Computed values

potassium zinc phosphide KZn4P3 [R-3m], point defect Zn_P, site multiplicity 3, Wyckoff letter b, coordinates 0, 0, 0.5 by r2SCAN with HSE06 band edges (remark: further charges may be stable) → E(0/-1) - E_VBM 0.16 eV, E_CBM - E(0/-1) 1.04 eV